## Th3Sc3Zr4Pt7Au3Pb7Sn3 (R3m)
r2SCAN+rVV10 results
calculated band gap: 0.6 eV

## Mg5Zn3WSi3O17 (P1)
DFT (r2SCAN) results
calculated band gap: 3.5 eV

## IrIn31Sb32 (Cm)
hybrid DFT (HSE06) results
calculated band gap: 0.0 eV

## α-quartz GeO2 (P3_221)
hybrid DFT (HSE06) results
calculated band gap: 5.5 eV
experimental value: band gap = 6.6 eV (hexagonal, quartz type)